{"compound": "Mg2Sb2Se3SI2", "space_group": "Cm", "method": "DFT-PBEsol", "bulk modulus B_0 [GPa]": 36}